Computed values

Crystal, Method, Remark, Reaction energy (each species adsorbed separately) [eV]
CHCHCCH* → CHCCHC* + H* on Ru(10-11), RPBE//rev-vdW-DF2, not checked against measurements, -0.31
reaction Mo(C6H6)2* + O* → Mo(C6H6)* + cyclo[CH(O)CHCHCHCHCH]* on Mo(110), rev-vdW-DF2, this method puts whole depositions too far uphill, -1.53